With DFT-HSE06, we obtain for a Si dangling bond (backed by three O) near the interface of SiO2 on the polar faces of 4H-SiC (4.6 Å into the amorphous SiO2 from interface 1, the Si face, (0001), of 4H-SiC against SiO2, total charge +1, reaction: Si-H + H on an anion → bare Si + H2) (remark: one path at one site in one model; the bonds that change differ from those named; this method missed its lab check) an energy of the initial state relative to the neutral dangling bond alone, H2 in the gas and a hole at the valence edge of 4H-SiC of -2.53 eV, an energy of the transition state relative to the neutral dangling bond alone, H2 in the gas and a hole at the valence edge of 4H-SiC of -1.32 eV and an energy of the final state relative to the neutral dangling bond alone, H2 in the gas and a hole at the valence edge of 4H-SiC of -2.07 eV.